Calculated properties

- Ni4Sb5Te9 (space group C2/m), non-spin-polarized: r2SCAN+rVV10 density 7.27 g/cm³, cohesive energy 3.24 eV/atom, states at Fermi level 0.504 per eV per atom
- Sb4As2Te3 (space group P-3m1): r2SCAN+rVV10 density 6.52 g/cm³, energy above competing phases 41 meV/atom, cohesive energy 2.79 eV/atom, states at Fermi level 0.03 per eV per atom
- Cr3CAs (space group Cmcm), non-spin-polarized: DFT-r2SCAN density 7.30 g/cm³, cohesive energy 4.10 eV/atom, states at Fermi level 1.061 per eV per atom
- Fe4SrC3 (space group P4/mmm): DFT-r2SCAN density 6.08 g/cm³, energy above competing phases 275 meV/atom, cohesive energy 5.20 eV/atom, states at Fermi level 0.29 per eV per atom
- ScMg4PS4 (space group Cm): DFT-r2SCAN density 2.76 g/cm³, cohesive energy 4.21 eV/atom
- Bi2B9S9 (space group P-1): r2SCAN+rVV10 density 3.87 g/cm³, energy above competing phases 39 meV/atom, cohesive energy 4.88 eV/atom
- MnReGe2 (space group Pmn21): DFT-r2SCAN density 10.37 g/cm³, energy above competing phases 59 meV/atom, cohesive energy 4.65 eV/atom, states at Fermi level 0.14 per eV per atom
- AuMoAsS (space group R3m): r2SCAN+rVV10 density 9.43 g/cm³, energy above competing phases 206 meV/atom, cohesive energy 4.26 eV/atom